| Formula | Case | Theory | Remark | Quadrupole coupling eQVzz/h of ⁷⁹Br [MHz] | Net spin on the atom (in its Voronoi cell) [electrons] |
|---|---|---|---|---|---|
| beta-gallium(III) oxide | bromine at the oxygen position (BrO), charge +2, spin 1/2, on the O site with 3 Ga at a mean 1.91 Å, about C1 symmetry, nucleus: Br with 3 Ga at 2.48 to 2.64 Å and 2 O at 2.51 to 2.81 Å, part of the defect, 2.51 Å from the atom with the most spin | r²SCAN on HSE06 geometries | this charge is never the stable one | 191 | 0.252 |